When RbKCs2S6(010) surface (space group Cm, no. 8) (15.3 Å thick film) is calculated with r2SCAN meta-GGA, the EA is 2.89 eV. We ran PET-OMAD-S (machine-learned potential) on HfTiN (space group Cmmm) and found that its V/N is 13.5 Å³ per atom. We ran MACE-MPA-0 (machine-learned potential) on the neutral P vacancy (site 2 of 3) in a sheet of AsP (36-atom simulation cell, P-rich chemical potentials) and found that its formation energy E_f is 1.00 eV. When ordered Si2.5Ge0.5N4 (space group Cc, no. 9) is calculated with GFN1-xTB (tight binding), the calculated maximum bandgap in the neighbourhood of the Fermi energy is 4.060 eV and the calculated E_LUMO − E_HOMO is 4.060 eV. We ran DFT-LDA on SnSiGeO6 (space group P2) and found that its maximum zone-centre phonon frequency ω_max of the modelled cell is 1123 cm^-1. We ran GGA-PBE on ordered Mg0.5Zn0.5O(10-10) surface (space group R-3m, no. 166) (3.5 Å thick film) and found that its calculated E_gap is 1.43 eV. Experimentally, Mg0.5Zn0.5O (alloy) has a band gap of 4.5 eV (film, metastable solid solution). When the neutral Cr vacancy in AlCrMoC (space group P63mc, no. 186) (32-atom cell, μi = μi(pure element)) is calculated with GGA-PBEsol, the formation energy E_f is 1.59 eV. When HfCaSi2(010) surface (space group Amm2, no. 38) (4.0 Å thick film) is calculated with DFT-LDA, the vacuum work function is 3.84 eV. We ran DFT-LDA on ordered ScAs0.25P0.75 (space group Pm-3m, no. 221) and found that its GH is 68.71 GPa, its aggregate Young's modulus Y (VRH) is 169.8 GPa, its maximum zone-centre phonon frequency ω_max of the modelled cell is 323.3 cm^-1, its energy relative to the composition-weighted average of ScAs and ScP in their Fm-3m forms is 8.223 meV atom⁻¹, its VRH Poisson's ratio is 0.236 and its longitudinal wave velocity of the polycrystalline aggregate is 7.048 km s⁻¹. We ran PBE0 on Nb substituting for Sn (site 3 of 4) in Sn2S3Se (space group P1) (1 in 8) (remark: doubtful) and found that its net spin magnetization integrated over the cell is 0.000 Bohr magnetons and its highest spin magnetic moment among all atomic sites is 0.000 Bohr magnetons. When In3AlGaP5 (space group Cm) is calculated with PET-OMat-S (machine-learned potential), the V/N is 24.0 Å³ per atom. When the (11-20) face of NaBiS2 (sodium bismuth disulfide) (space group R-3m, no. 166) (16.1 Å thick film) is calculated with GGA-PBE (remark: doubtful: it includes the strain energy of another functional's geometry), the surface energy is 0.42 J/m². We ran GGA-PBEsol on Co2Pd(10-10) surface (space group P63/mmc, no. 194) (14.5 Å thick film) and found that its DOS near EF (about ±0.2 eV) is 1.307 states/eV per atom, its spin polarization near the Fermi level is -76.33 % and its highest spin magnetic moment among all atomic sites is 2.038 Bohr magnetons. When RhFeSi (space group P-62m, no. 189) is calculated with GGA-PBEsol, the DOS near EF (about ±0.4 eV) is 0.793 states/eV per atom, the spin polarization near the Fermi level is -53.55 % and the highest spin magnetic moment among all atomic sites is 2.505 Bohr magnetons. We ran HSE06@PBE on the (100) surface of SnSi2Ge3 (space group Pmn21) (4.1 Å film, hydrogen-capped) and found that its EA is 2.77 eV. We ran rev-vdW-DF2 on Nb substituting for Mo (next to 3 Se and 3 Te) in MoSeTe (space group P-6m2) (8.33% Nb) (remark: doubtful) and found that its net spin magnetization integrated over the cell is 0.235 Bohr magnetons and its highest spin magnetic moment among all atomic sites is 0.051 Bohr magnetons. When a neutral interstitial H atom in WC-type niobium mononitride (space group P-6m2, no. 187) (-0.8% biaxial strain in the (0001) plane, 36-atom supercell) is calculated with r2SCAN meta-GGA, the DOS near EF (about ±0.4 eV) is 0.075 states/eV per atom. When a Sb substitutional on W (site 2 of 2) in WN (tungsten mononitride) (space group P63/mmc, no. 194) (substituted fraction x = 1/16) is calculated with optB88-vdW (remark: doubtful: it includes the strain energy of another functional's geometry), the energy of substitution is 3.78 eV. When AlCu4(10-11) surface (space group R-3m, no. 166) (9.0 Å thick film) is calculated with r2SCAN meta-GGA, the vacuum work function is 4.32 eV. We ran GGA-PBEsol on an I substitutional on Cl (site 2 of 2) in Ca6As2Cl3Br3 (space group P-4m2, no. 115) (substituted fraction x = 1/6) and found that its energy of substitution is 1.04 eV. When delafossite CuLaO2(11-20) surface (space group R-3m, no. 166) (7.6 Å thick film) is calculated with GGA-PBEsol, the ionization energy is 3.64 eV. We ran GGA-PBEsol on a neutral interstitial H atom in Ge3C (space group P3m1, no. 156) (36-atom simulation cell, Ge-rich chemical potentials) and found that its formation energy E_f is -0.07 eV. We ran GGA-PBEsol on theta-aluminium oxide(001) surface (21.9 Å thick film) and found that its calculated E_gap is 2.82 eV. Experimentally, bulk Al2O3 (θ, C2/m) has a band gap of 7.4 eV. We ran GGA-PBE on InPd3 (space group Pm-3m, no. 221) and found that its V/N is 16.6 Å³ per atom.